Computed values

| Crystal | Case | Method | Remark | ¹¹⁵In NQCC (C_Q) [MHz] |
|---|---|---|---|---|
| amorphous InGaZnO4 cooled from the melt at 3 K/ps | In atom (bonded to 6 O; 3.38 Å from the defect) at interstitial H (charge -1; as H on metal; nearest metals Zn at 1.8 Å, In at 1.9 Å, Zn at 2.5 Å, In at 3.4 Å and Zn at 3.5 Å) | HSE06 on r²SCAN geometries | such values missed their lab check, which had only other elements; a learned potential made the glass; usually not the lowest form at this charge; includes a lasting rearrangement of the glass | 230 |